{"formula": "C₈H₇NO₂", "sg": "P2₁", "xc": "r2SCAN+D3(BJ)", "remark": "without LO-TO splitting", "highest optical phonon frequency at Γ [cm^-1]": 3381}
{"formula": "Ir₃Ge₄ (iridium germanide)", "sg": "R3̄m", "xc": "MACE-MPA-0 (machine-learned potential)", "remark": "without LO-TO splitting", "highest optical phonon frequency at Γ [cm^-1]": 218}
{"formula": "intermetallic ZrVCu₂Ga₄", "sg": "P4mm", "xc": "GGA-PBEsol", "remark": "without LO-TO splitting", "highest optical phonon frequency at Γ [cm^-1]": 267}
{"formula": "Zr3Co2Cu", "sg": "P4/mmm", "xc": "EAM (force field)", "remark": "without LO-TO splitting", "highest optical phonon frequency at Γ [cm^-1]": 225}
{"formula": "U3Fe2NiAl3", "sg": "P-62m", "xc": "MACE-MPA-0 (machine-learned potential)", "remark": "without LO-TO splitting", "highest optical phonon frequency at Γ [cm^-1]": 381}
{"formula": "ScMnSi", "sg": "Pnma", "xc": "PET-OMat-S (machine-learned potential)", "remark": "without LO-TO splitting", "highest optical phonon frequency at Γ [cm^-1]": 374}
{"formula": "C₆H₁₂N₂S₄", "sg": "P1̄", "case": "P = 2 GPa", "xc": "r2SCAN+D3(BJ)", "remark": "without LO-TO splitting", "highest optical phonon frequency at Γ [cm^-1]": 3270}
{"formula": "ordered Hg₀.₅Cd₀.₅S₀.₅Te₀.₅", "sg": "R3m", "xc": "Stillinger-Weber (force field)", "remark": "without LO-TO splitting", "highest optical phonon frequency at Γ [cm^-1]": 328}
{"formula": "intermetallic V₂CrCu", "sg": "P4/mmm", "xc": "PET-OMat-S (machine-learned potential)", "remark": "without LO-TO splitting", "highest optical phonon frequency at Γ [cm^-1]": 316}
{"formula": "Sc₃NiGa₃Ge₂ (scandium nickel gallium germanide)", "sg": "P6̄2m", "xc": "GGA-PBEsol", "remark": "without LO-TO splitting", "highest optical phonon frequency at Γ [cm^-1]": 270}
{"formula": "intermetallic Hf₂RhNi₃Al₂", "sg": "P3m1", "xc": "MACE-MPA-0 (machine-learned potential)", "remark": "without LO-TO splitting", "highest optical phonon frequency at Γ [cm^-1]": 345}
{"formula": "C₁₇H₂₂B₁₀", "sg": "P1̄", "case": "P = 1.5 GPa", "xc": "r2SCAN+D3(BJ)", "remark": "without LO-TO splitting", "highest optical phonon frequency at Γ [cm^-1]": 3244}
{"formula": "ordered CdSe₀.₈Te₀.₂", "sg": "R3m", "xc": "SevenNet-0 (machine-learned potential)", "remark": "without LO-TO splitting", "highest optical phonon frequency at Γ [cm^-1]": 176}
{"formula": "ZrCo5NiGe6", "sg": "Cmm2", "xc": "MACE-MPA-0 (machine-learned potential)", "remark": "without LO-TO splitting", "highest optical phonon frequency at Γ [cm^-1]": 318}
{"formula": "RbCdInCl₆ (rubidium cadmium indium chloride)", "sg": "P312", "xc": "r²SCAN", "remark": "without LO-TO splitting", "highest optical phonon frequency at Γ [cm^-1]": 268}
{"formula": "intermetallic MgY₃Sn₂", "sg": "P4/mmm", "xc": "PET-MAD-S 1.6 (machine-learned potential)", "remark": "without LO-TO splitting", "highest optical phonon frequency at Γ [cm^-1]": 205}
{"formula": "Ba2 Br1 Sb1", "sg": "R3̄m", "xc": "GGA-PBEsol", "remark": "without LO-TO splitting", "highest optical phonon frequency at Γ [cm^-1]": 112}
{"formula": "B1 C3 Hf4", "sg": "Pm3̄m", "xc": "SevenNet-0 (machine-learned potential)", "remark": "without LO-TO splitting", "highest optical phonon frequency at Γ [cm^-1]": 643}
{"formula": "Mn2Ta2CSi2", "sg": "I4/mmm", "xc": "GGA-PBEsol", "remark": "without LO-TO splitting", "highest optical phonon frequency at Γ [cm^-1]": 758}
{"formula": "HgAl2O4", "sg": "P-42m", "xc": "r²SCAN", "remark": "without LO-TO splitting", "highest optical phonon frequency at Γ [cm^-1]": 760}
{"formula": "intermetallic PuIn₂", "sg": "P6/mmm", "xc": "r²SCAN", "remark": "not the ground state; doubtful: it relaxed to a cell whose proportions differ from the given one's by over 8%; without LO-TO splitting", "highest optical phonon frequency at Γ [cm^-1]": 161}
{"formula": "Cu₂SnO₄ (copper tin oxide)", "sg": "C2/m", "xc": "MACE-MPA-0 (machine-learned potential)", "remark": "without LO-TO splitting", "highest optical phonon frequency at Γ [cm^-1]": 584}
{"formula": "Ru7Ge3Si", "sg": "P-6m2", "xc": "MACE-MPA-0 (machine-learned potential)", "remark": "without LO-TO splitting", "highest optical phonon frequency at Γ [cm^-1]": 339}
{"formula": "HfPo", "sg": "Fm-3m", "xc": "GGA-PBEsol", "remark": "without LO-TO splitting", "highest optical phonon frequency at Γ [cm^-1]": 114}
{"formula": "intermetallic Mn₂Fe₃Rh₂Ni₃", "sg": "P4/mmm", "xc": "PET-OMat-S (machine-learned potential)", "remark": "without LO-TO splitting", "highest optical phonon frequency at Γ [cm^-1]": 271}
{"formula": "Hf1 Mo4 N2 Si1", "sg": "P6̄m2", "xc": "GGA-PBEsol", "remark": "without LO-TO splitting", "highest optical phonon frequency at Γ [cm^-1]": 484}
{"formula": "intermetallic NbW₄PtAl₂", "sg": "Pm", "xc": "PET-OMAD-S (machine-learned potential)", "remark": "without LO-TO splitting", "highest optical phonon frequency at Γ [cm^-1]": 355}
{"formula": "intermetallic Ca₂Ag₂MnNi₇", "sg": "Pm", "xc": "MACE-MPA-0 (machine-learned potential)", "remark": "without LO-TO splitting", "highest optical phonon frequency at Γ [cm^-1]": 243}
{"formula": "MnFe8Pd3", "sg": "Pmmm", "xc": "GGA-PBEsol", "remark": "without LO-TO splitting", "highest optical phonon frequency at Γ [cm^-1]": 284}
{"formula": "Br2 Cl4 Cs2 S1", "sg": "I4/mmm", "xc": "GGA-PBEsol", "remark": "without LO-TO splitting", "highest optical phonon frequency at Γ [cm^-1]": 334}
{"formula": "intermetallic Mg₂Sc₂Pt₃", "sg": "R3̄m", "xc": "PET-OMAD-S (machine-learned potential)", "remark": "without LO-TO splitting", "highest optical phonon frequency at Γ [cm^-1]": 297}
{"formula": "CrRhGa", "sg": "P3m1", "xc": "MACE-MPA-0 (machine-learned potential)", "remark": "without LO-TO splitting", "highest optical phonon frequency at Γ [cm^-1]": 220}